Simulation summary

Ti₃Mn (space group Immm) by DFT-r2SCAN → shear modulus 74 GPa, Young's modulus 190 GPa
M'-ErTaO₄ by DFT-r2SCAN → shear modulus 79 GPa, Young's modulus 203 GPa
KZnP (space group P63/mmc) by DFT-r2SCAN → shear modulus 30 GPa, Young's modulus 73 GPa
V₄AlSn (space group P4/mmm) by DFT-r2SCAN → shear modulus 81 GPa, Young's modulus 195 GPa